GaIr2FeMn6 (I41md); DFT (r2SCAN); highest magnetic moment on any atom 3.73 μ_B; magnetisation μ0M 0.14 T; unsigned degree of spin polarisation at EF 49 %; energy advantage of parallel spin alignment over the best alternative arrangement -258 meV per magnetic atom